DFT results

* In4O9Sc2 (space group #165): r2SCAN's bands and phonons, by Fröhlich's formula dimensionless Fröhlich carrier–phonon coupling (greater of α_e and α_h, r²SCAN phonons) 2.7
* PdSnTi6 (space group #200): DFT-r2SCAN (remark: the magnetic order is undecided) net magnetization 0.06 μ_B/atom
* CuGa2Li2 (space group #166): DFT-r2SCAN density 5.31 g cm⁻³, E_hull (compound itself excluded from the hull) 36 meV/atom, cohesive energy per atom 2.82 eV per atom, density of states at the Fermi energy 0.18 per eV per atom
* F6K2Mn (space group #225): r2SCAN+U (remark: the magnetic order is undecided) net magnetization 0.00 μ_B/atom
* Hf12Sn3MoO32 (space group C2): DFT-r2SCAN B_0 197 GPa
* Li2NiO2 (space group #71): DFT-r2SCAN shear modulus of elasticity 58 GPa, Young's modulus 147 GPa
* CoNi7Si8 (space group P-1): r2SCAN+rVV10 (remark: 24% if the elements aren't told apart) Wulff area ratio A_{hkl}/A_total for the dominant form 10 %
* PbSb4Te7 (space group #164): vdW-DF3-opt2 density 6.70 g cm⁻³, E_hull (compound itself excluded from the hull) 3 meV/atom